Calculated properties

## Ge (Fd-3m) with O on 3.12% of the Ge sites (1.4×10²¹ cm⁻³), periodic array of neutral dopants, at the undoped r2SCAN lattice, site symmetry mm2, no spin-orbit coupling, conduction band edge taken at L
LAK on r2SCAN geometries results
remark: not checked against measurements; the host is distorted throughout the cell; another form is close in energy, and other methods may prefer it; its carriers are neither clearly free nor bound
ΔE of the lowest split CBM level (doped minus undoped): -0.267 eV
CB-edge spectral weight in the lowest split level: 20 %
E(2nd-lowest split CBM level, doped) − E_CBM(undoped): 0.154 eV
spectral weight of the second-lowest level of the split conduction band edge: 39 %
shift of the third-lowest component of the split CBM relative to the undoped CBM: 0.354 eV
spectral weight of the third-lowest level into which the conduction band edge splits: 16 %

## amorphous oxide with a metal composition of In:Ga:Zn = 2:1:2, Zn atom (with a share of the trapped electrons; neighbours O at 1.94, 2.04 and 2.06 Å; nearest metal Zn at 2.44 Å; 4.71 Å from the defect) at interstitial H (charge -1; as a hydroxyl; nearest metals Zn at 2.6 Å, In at 2.6 Å, In at 2.9 Å, In at 2.9 Å and In at 3.0 Å)
LAK on r2SCAN geometries results
remark: such values missed their lab check; a learned potential made the glass; it may ionize in a larger cell; metals trap two of the electrons, and in HSE06 such forms are almost never as stable as charge +1
⁶⁷Zn quadrupolar coupling constant C_Q: -16.4 MHz
η (EFG): 0.69

## amorphous In-Ga-Zn oxide (In:Ga:Zn = 3:1:2), O atom (bonded to 1 In, 1 Ga and 2 Zn; 2.67 Å from the defect) at interstitial H (charge -1; as H on metal; nearest metals In at 1.8 Å, Zn at 2.0 Å, Ga at 2.7 Å, In at 2.8 Å and Zn at 2.9 Å)
r2SCAN meta-GGA results
remark: such values missed their lab check; a learned potential made the glass; usually not the lowest form at this charge; includes a lasting rearrangement of the glass
¹⁷O quadrupolar coupling constant C_Q: 2.01 MHz
η (EFG): 0.67

## indium gallium oxide (amorphous, 1 In per 5 Ga), O atom (bonded to 3 Ga; to 2 Ga without the defect; 3.92 Å from the defect) at interstitial H (charge -1; as a hydroxyl; nearest metals Ga at 2.2 Å, Ga at 2.3 Å, Ga at 2.3 Å, Ga at 2.6 Å and Ga at 2.7 Å)
LAK on r2SCAN geometries results
remark: such values missed their lab check; a learned potential made the glass; metals trap two of the electrons, and in HSE06 such forms are almost never as stable as charge +1; includes a lasting rearrangement of the glass
¹⁷O quadrupolar coupling constant C_Q: 5.34 MHz